First-principles data

When Li3MgMn4SiAs3 (Pmm2) is calculated with DFT (r2SCAN), the density is 4.17 g/cm³, the cohesive energy is 3.28 eV/atom and the states at Fermi level is 0.038 per eV per atom.
We ran r2SCAN+U on RbCuCoO2 (P-42_1m) and found that its largest atomic moment is 2.50 μB, its magnetisation is 0.00 T and its lead of parallel spins over the best other order is -22 meV per magnetic atom.